| formula | space group | method | result |
|---|---|---|---|
| CaScTiPt2 | I-4m2 | DFT-r2SCAN | magnitude of C_Q(Sc) 19.5 MHz; highest nuclear quadrupole resonance frequency of scandium 4.19 MHz; titanium electric field gradient (V_zz) 1.95 ×10²¹ V/m²; titanium electric field gradient (EFG) asymmetry parameter 0.00; magnitude of C_Q(Ti) 11.6 MHz; highest nuclear quadrupole resonance frequency of titanium 2.49 MHz |
| Sr2BiGaO6 | I4/m | DFT-r2SCAN | magnitude of C_Q(Bi) 5.41 MHz; highest nuclear quadrupole resonance frequency of bismuth 0.902 MHz; gallium electric field gradient (V_zz) 2.99 ×10²¹ V/m²; gallium electric field gradient (EFG) asymmetry parameter 0.00; magnitude of C_Q(Ga) 12.4 MHz; highest nuclear quadrupole resonance frequency of gallium 6.19 MHz |
| YAg2Zn3 | P6/mmm | DFT-r2SCAN | magnitude of C_Q(Zn) 9.27 MHz; highest nuclear quadrupole resonance frequency of zinc 2.59 MHz |
| La2Ru2Cu | C2/c | DFT-r2SCAN | magnitude of C_Q(Ru) 69.8 MHz; highest nuclear quadrupole resonance frequency of ruthenium 20.2 MHz; copper electric field gradient (V_zz) -4.70 ×10²¹ V/m²; copper electric field gradient (EFG) asymmetry parameter 0.64; magnitude of C_Q(Cu) 25.0 MHz; highest nuclear quadrupole resonance frequency of copper 13.3 MHz |